Relaxed structures from a DFT study of SiH3CH3 adsorbed on Si-terminated CoSi2(111) precovered with 2.7 Me-amd per nm²

They can include metastable forms and reference structures, such as a clean host or a free molecule. Learned potentials proposed many of the starting structures, and made any amorphous part.

A slab (C16Co48H36N8Si96), relaxed in rev-vdW-DF2 with the first 72 atoms held:
204
Lattice="13.1029 0 0 -6.5515 11.3475 0 0 0 30" pbc="T T F"
Si 4.368 0 6
Si 10.919 0 6
Si 1.092 1.891 6
Si 7.643 1.891 6
Si -2.184 3.783 6
Si 4.368 3.783 6
Si 1.092 5.674 6
Si 7.643 5.674 6
Si -2.184 7.565 6
Si 4.368 7.565 6
Si -5.46 9.456 6
Si 1.092 9.456 6
Co 2.184 0 6.772
Co 8.735 0 6.772
Co -1.092 1.891 6.772
Co 5.46 1.891 6.772
Co 2.184 3.783 6.772
Co 8.735 3.783 6.772
Co -1.092 5.674 6.772
Co 5.459 5.674 6.772
Co -4.368 7.565 6.772
Co 2.184 7.565 6.772
Co -1.092 9.456 6.772
Co 5.459 9.456 6.772
Si 0 0 7.544
Si 6.551 0 7.544
Si 3.276 1.891 7.544
Si 9.827 1.891 7.544
Si 0 3.783 7.544
Si 6.551 3.783 7.544
Si -3.276 5.674 7.544
Si 3.276 5.674 7.544
Si 0 7.565 7.544
Si 6.551 7.565 7.544
Si -3.276 9.456 7.544
Si 3.276 9.456 7.544
Si 2.184 0 9.088
Si 8.735 0 9.088
Si -1.092 1.891 9.088
Si 5.46 1.891 9.088
Si 2.184 3.783 9.088
Si 8.735 3.783 9.088
Si -1.092 5.674 9.088
Si 5.459 5.674 9.088
Si -4.368 7.565 9.088
Si 2.184 7.565 9.088
Si -1.092 9.456 9.088
Si 5.459 9.456 9.088
Co 0 0 9.861
Co 6.551 0 9.861
Co 3.276 1.891 9.861
Co 9.827 1.891 9.861
Co 0 3.783 9.861
Co 6.551 3.783 9.861
Co -3.276 5.674 9.861
Co 3.276 5.674 9.861
Co 0 7.565 9.861
Co 6.551 7.565 9.861
Co -3.276 9.456 9.861
Co 3.276 9.456 9.861
Si 4.368 0 10.633
Si 10.919 0 10.633
Si 1.092 1.891 10.633
Si 7.643 1.891 10.633
Si -2.184 3.783 10.633
Si 4.368 3.783 10.633
Si 1.092 5.674 10.633
Si 7.643 5.674 10.633
Si -2.184 7.565 10.633
Si 4.368 7.565 10.633
Si -5.46 9.456 10.633
Si 1.092 9.456 10.633
Si 3.304 1.894 12.191
Si 9.822 1.875 12.161
Si 0.001 3.783 12.166
Si 6.559 3.767 12.178
Si -3.292 5.711 12.177
Si 3.286 5.673 12.174
Si 0.006 7.608 12.178
Si 6.542 7.562 12.169
Si -3.279 9.45 12.176
Si 3.258 9.444 12.187
Si -0.007 11.319 12.168
Si 6.52 11.344 12.181
Co 7.647 1.835 12.92
Co 1.101 1.891 12.915
Co 10.913 3.789 12.899
Co 1.089 5.68 12.902
Co 7.633 9.449 12.917
Co 4.393 3.813 12.974
Co 7.607 5.679 12.971
Co 4.375 7.542 12.972
Co -2.168 7.599 12.99
Co -2.173 11.312 12.955
Co 4.326 11.344 12.988
Co 1.083 9.503 13.072
Si -1.093 1.897 13.637
Si 8.738 3.77 13.585
Si -1.089 5.684 13.628
Si 2.179 7.555 13.641
Si 5.462 1.88 13.672
Si 2.183 3.786 13.679
Si 8.73 7.566 13.691
Si 5.448 9.45 13.667
Si -4.378 11.342 13.672
Si 8.749 0.015 13.843
Si 5.46 5.686 13.83
Si -1.091 9.458 13.844
Si 1.101 1.896 15.217
Si 7.664 1.882 15.197
Si -2.187 3.806 15.186
Si 1.088 5.667 15.191
Si 7.624 9.451 15.209
Si -2.222 11.326 15.247
Si 10.873 0.027 15.325
Si 4.369 3.825 15.278
Si 7.595 5.722 15.304
Si 4.409 7.538 15.308
Si -2.141 7.599 15.326
Si 1.102 9.508 15.4
Co 8.675 3.797 15.822
Co -1.083 1.901 15.901
Co -1.085 5.674 15.898
Co 2.197 7.578 15.893
Co 5.447 9.464 15.938
Co 2.172 0 15.979
Co 5.43 1.89 15.962
Co 2.192 3.783 15.99
Co -4.329 7.544 15.977
Co 8.767 0.167 16.422
Co 5.464 5.696 16.389
Co -1.083 9.485 16.381
Si 6.509 0.106 16.536
Si 6.601 3.706 16.55
Si 0.002 0.007 16.603
Si 0 3.792 16.589
Si 3.152 5.7 16.624
Si -3.398 9.449 16.616
Si 3.243 1.889 16.655
Si 9.841 5.548 16.682
Si 0.054 7.505 16.69
Si 6.607 7.656 16.741
Si 3.282 9.466 16.707
Si 9.926 2.2 16.772
N 8.497 0.133 18.418
H 7.631 2.048 18.442
H 4.416 3.791 18.394
N 5.536 5.573 18.407
N -1.177 9.474 18.413
H 4.478 0.03 18.468
N 10.359 2.752 18.527
N 9.903 5.102 18.53
N -0.039 7.473 18.524
N 3.041 9.452 18.526
H 11.293 0.881 18.605
H 1.159 5.767 18.583
H 4.03 7.633 18.6
N 6.662 7.576 18.569
H 7.556 9.456 18.609
H -3.431 7.166 18.704
C 7.795 1.207 19.128
C 10.156 3.935 19.148
C 4.921 4.447 19.112
C -0.704 8.473 19.141
C 2.37 10.449 19.135
C -1.897 10.524 19.135
C 0.455 6.304 19.238
C 6.124 6.491 19.164
C 11.057 1.704 19.292
C 3.544 8.327 19.294
C 7.187 8.704 19.322
C -3.367 6.292 19.371
H 6.802 0.886 19.484
H -0.357 5.6 19.493
H -2.886 10.172 19.485
H -1.089 2.078 19.691
H 5.672 3.837 19.651
H 4.162 4.788 19.84
H 2.733 7.769 19.792
H 6.408 9.188 19.939
H 8.37 1.582 19.992
H 8.806 6.25 19.959
H 8.03 8.421 19.975
H -1.334 10.888 20.012
H 10.451 1.299 20.118
H -2.52 6.424 20.059
H 4.276 8.645 20.056
H 1 6.574 20.157
C -0.925 8.442 20.635
C 2.173 10.365 20.628
C 10.27 3.965 20.658
C 6.163 6.347 20.664
H 6.611 5.382 20.948
H -1.989 8.595 20.866
H 1.956 9.335 20.937
H -1.848 4.35 20.975
H 1.361 11.01 20.974
H 10.149 2.97 21.095
H 9.508 4.623 21.094
H 5.144 6.353 21.082
H 6.732 7.151 21.14
H -0.608 7.494 21.08
H -0.376 9.255 21.133
H 3.096 10.667 21.153
